HSE06 + spin-orbit coupling gives electron transport in Ca4LaO(BO3)3 (Cm) a thermopower at 600 K for a doping level of 1e+18 cm⁻³ of -583 μV/K, a thermopower at 600 K for a doping level of 1e+19 cm⁻³ of -388 μV/K, a thermopower at 600 K for a doping level of 1e+20 cm⁻³ of -212 μV/K and a thermopower at 600 K for a doping level of 1e+21 cm⁻³ of -66 μV/K.
PBEsol on HSE06 bands predicts that electron transport in MgB4 (Pnma) (remark: The mobility isn't shown to be converged with the carriers' mesh of wavevectors; The power factor isn't converged with the carriers' mesh of wavevectors) has a 300 K charge-carrier drift mobility parallel to the a-axis of 29 cm²/(V s), a 300 K charge-carrier drift mobility parallel to the b-axis of 170 cm²/(V s) and a drift mobility μ_c along c at T = 300 K of 80 cm²/(V s).
HSE06 + spin-orbit coupling predicts that electron transport in LiSrN (P4_2/mmc) has a thermopower at 300 K for a doping level of 1e+18 cm⁻³ of -327 μV/K, a thermopower at 300 K for a doping level of 1e+19 cm⁻³ of -147 μV/K and a thermopower at 300 K for a doping level of 1e+20 cm⁻³ of -40 μV/K.
r2SCAN+rVV10 and r2SCAN predicts that CdAl4Sb4S (R3m) has a maximum thickness-shear electromechanical coupling coefficient k² of 0.0 %, a largest effective transverse piezoelectric coefficient of a clamped film of 0.08 C/m2 and a (e_31,f²/ε)_max of 0.1 GPa.
r2SCAN+U predicts that Fe2V(PO4)3 (C2/c) has a one-dimensional rms displacement of Fe atoms at 0 K of 0.040 angstrom, a one-dimensional rms displacement of V atoms at 0 K of 0.040 angstrom, a one-dimensional rms displacement of P atoms at 0 K of 0.039 angstrom and a one-dimensional rms displacement of O atoms at 0 K of 0.060 angstrom.
PBEsol+U predicts that 2H-BaCoO3 (P6_3/mmc) has an electronic contribution to the dielectric constant of 7.03, an index of refraction (n) of 2.65, a double refraction of 0.936, a sub-bandgap reflectance of 0.205, an electronic polarizability α_e of 10.2 Å³ per formula unit and a frequency of the highest polar LO mode of 670 cm^-1.
r2SCAN + spin-orbit coupling predicts that electron transport in Sr2NH (R-3m) has a thermopower at 600 K for a doping level of 1e+18 cm⁻³ of -649 μV/K, a thermopower at 600 K for a doping level of 1e+19 cm⁻³ of -451 μV/K, a thermopower at 600 K for a doping level of 1e+20 cm⁻³ of -258 μV/K and a thermopower at 600 K for a doping level of 1e+21 cm⁻³ of -105 μV/K.
r2SCAN predicts that Rb2HgF4 (I4/mmm) (remark: has imaginary modes; without LO-TO splitting) has a top zone-centre optical mode of 379 cm^-1.
r2SCAN and r2SCAN+rVV10 gives Ca3SbP (Pnma) a frequency of the highest polar LO mode of 345 cm^-1.
r2SCAN+U predicts that monoclinic LuNiO3 has an average phonon frequency of the Lu atoms of 129 cm^-1, an average phonon frequency of the Ni atoms of 303 cm^-1 and an average phonon frequency of the O atoms of 434 cm^-1.
HSE06 predicts that KRe2O4F7 (P2/c) has an electronic contribution to the dielectric constant of 2.50, an index of refraction (n) of 1.58, a double refraction of 0.029, a sub-bandgap reflectance of 0.050 and an electronic polarizability α_e of 15.2 Å³ per formula unit.
r2SCAN predicts that CsIO3 (Pmn2_1) has a highest linear electro-optical (Pockels) coefficient of 4.20 pm/V, a (n³r)_max of 23.6 pm/V and a maximum electro-optic figure of merit n³r/ε (ε along the field) of 3.71 pm/V.
r2SCAN + spin-orbit coupling predicts that mobile holes (h⁺) in Sr6CaSn(BO3)6 (R-3) (remark: The holes are so heavy that they may hop rather than move in bands, which the calculation assumes) has a maximum S²σ/τ at 300 K of 4.7 ×10¹⁰ W/(m K² s), a maximum S²σ/τ at 600 K of 5.4 ×10¹⁰ W/(m K² s) and a maximum S²σ/τ at 900 K of 5.1 ×10¹⁰ W/(m K² s).
r2SCAN + spin-orbit coupling predicts that electrons in DyVO4 (I41/amd) has a thermopower at 300 K for a doping level of 1e+18 cm⁻³ of -515 μV/K, a thermopower at 300 K for a doping level of 1e+19 cm⁻³ of -319 μV/K, a thermopower at 300 K for a doping level of 1e+20 cm⁻³ of -140 μV/K and a thermopower at 300 K for a doping level of 1e+21 cm⁻³ of -38 μV/K.
r2SCAN gives Cu2InAlS4 (I-42m) a maximum thickness-shear electromechanical coupling coefficient k² of 1.8 %, a largest effective transverse piezoelectric coefficient of a clamped film of 0.26 C/m2 and a (e_31,f²/ε)_max of 0.8 GPa.
r2SCAN gives the Cr 2p level in YCrB4 (Pbam) (reference: chromium, in space group 229) a BE relative to E_F of 574.23 eV, a core-level ΔE_b of -0.03 eV, an initial-state BE shift of -0.28 eV and a final-state contribution to the CLS of 0.25 eV.